Computed values

[r2SCAN] Li₄PdCd (space group Cmcm): optical reflectivity R at 450 nm = 58 %, optical reflectivity R at 550 nm = 75 %, optical reflectivity R at 633 nm = 80 %, optical reflectivity R at 650 nm = 81 %
[r2SCAN] V₈Mn (space group I4/mmm): optical reflectivity R at 450 nm = 53 %, optical reflectivity R at 550 nm = 57 %, optical reflectivity R at 633 nm = 58 %, optical reflectivity R at 650 nm = 58 %
[r2SCAN] La2NiP2 (space group P63/mmc): optical reflectivity R at 450 nm = 33 %, optical reflectivity R at 550 nm = 41 %, optical reflectivity R at 633 nm = 45 %, optical reflectivity R at 650 nm = 44 %
[r2SCAN] ScVRh₄Ga₂ (space group P4/mmm): optical reflectivity R at 450 nm = 43 %, optical reflectivity R at 550 nm = 48 %, optical reflectivity R at 633 nm = 52 %, optical reflectivity R at 650 nm = 52 %
[r2SCAN] V₂CSe (space group P6₃/mmc): optical reflectivity R at 450 nm = 43 %, optical reflectivity R at 550 nm = 41 %, optical reflectivity R at 633 nm = 47 %, optical reflectivity R at 650 nm = 49 %
[r2SCAN] FeBe5 (space group F-43m): optical reflectivity R at 450 nm = 50 %, optical reflectivity R at 550 nm = 47 %, optical reflectivity R at 633 nm = 49 %, optical reflectivity R at 650 nm = 50 %
[r2SCAN] LaAu₂InGa (space group P4/nmm): optical reflectivity R at 450 nm = 42 %, optical reflectivity R at 550 nm = 58 %, optical reflectivity R at 633 nm = 59 %, optical reflectivity R at 650 nm = 59 %
[r2SCAN] La2NiN (space group Cmcm): optical reflectivity R at 450 nm = 44 %, optical reflectivity R at 550 nm = 48 %, optical reflectivity R at 633 nm = 48 %, optical reflectivity R at 650 nm = 48 %
[r2SCAN] Sc₃Mg₃CuGe₂ (space group P6̄2m): optical reflectivity R at 450 nm = 55 %, optical reflectivity R at 550 nm = 57 %, optical reflectivity R at 633 nm = 55 %, optical reflectivity R at 650 nm = 55 %
[r2SCAN+rVV10] Ba₂Rh₂Sb (space group C2/c): optical reflectivity R at 450 nm = 44 %, optical reflectivity R at 550 nm = 50 %, optical reflectivity R at 633 nm = 51 %, optical reflectivity R at 650 nm = 52 %
[r2SCAN] Ca₅Au₅Zn₂ (space group C2/m): optical reflectivity R at 450 nm = 55 %, optical reflectivity R at 550 nm = 58 %, optical reflectivity R at 633 nm = 64 %, optical reflectivity R at 650 nm = 66 %
[r2SCAN] Cr₂MnFeN (space group P4/mmm): optical reflectivity R at 450 nm = 51 %, optical reflectivity R at 550 nm = 53 %, optical reflectivity R at 633 nm = 51 %, optical reflectivity R at 650 nm = 50 %
[r2SCAN+rVV10] YSnOSe2 (space group P4/nmm): optical reflectivity R at 450 nm = 28 %, optical reflectivity R at 550 nm = 18 %, optical reflectivity R at 633 nm = 15 %, optical reflectivity R at 650 nm = 15 %
[r2SCAN] ZrPt₆Cu₅ (space group Cmmm): optical reflectivity R at 450 nm = 56 %, optical reflectivity R at 550 nm = 55 %, optical reflectivity R at 633 nm = 57 %, optical reflectivity R at 650 nm = 58 %
[r2SCAN] MnCoRuSb (space group F-43m): optical reflectivity R at 450 nm = 50 %, optical reflectivity R at 550 nm = 48 %, optical reflectivity R at 633 nm = 44 %, optical reflectivity R at 650 nm = 43 %
[r2SCAN] BaIr₄Sn₆ (space group I4̄2m): optical reflectivity R at 450 nm = 50 %, optical reflectivity R at 550 nm = 50 %, optical reflectivity R at 633 nm = 47 %, optical reflectivity R at 650 nm = 46 %
[r2SCAN] CaCu₂Zn (space group P6₃/mmc): optical reflectivity R at 450 nm = 61 %, optical reflectivity R at 550 nm = 67 %, optical reflectivity R at 633 nm = 78 %, optical reflectivity R at 650 nm = 79 %
[r2SCAN] HfAuAl2 (space group P4/mmm): optical reflectivity R at 450 nm = 48 %, optical reflectivity R at 550 nm = 50 %, optical reflectivity R at 633 nm = 51 %, optical reflectivity R at 650 nm = 52 %
[r2SCAN] SrMg₃Zn₂ (space group C2/m): optical reflectivity R at 450 nm = 70 %, optical reflectivity R at 550 nm = 70 %, optical reflectivity R at 633 nm = 72 %, optical reflectivity R at 650 nm = 72 %
[r2SCAN] Cu₃Te₂Se (space group Imm2): optical reflectivity R at 450 nm = 16 %, optical reflectivity R at 550 nm = 76 %, optical reflectivity R at 633 nm = 83 %, optical reflectivity R at 650 nm = 85 %
[r2SCAN] La₂MgZrO (space group P4/mmm): optical reflectivity R at 450 nm = 57 %, optical reflectivity R at 550 nm = 62 %, optical reflectivity R at 633 nm = 55 %, optical reflectivity R at 650 nm = 54 %
[r2SCAN] Y₃Zr₄ (space group P6₃/m): optical reflectivity R at 450 nm = 59 %, optical reflectivity R at 550 nm = 57 %, optical reflectivity R at 633 nm = 59 %, optical reflectivity R at 650 nm = 59 %
[r2SCAN] Sr₂Rh₃ (space group Cmce): optical reflectivity R at 450 nm = 53 %, optical reflectivity R at 550 nm = 55 %, optical reflectivity R at 633 nm = 54 %, optical reflectivity R at 650 nm = 55 %
[r2SCAN] YMg₂Pt₂ (space group I4/mmm): optical reflectivity R at 450 nm = 50 %, optical reflectivity R at 550 nm = 52 %, optical reflectivity R at 633 nm = 62 %, optical reflectivity R at 650 nm = 61 %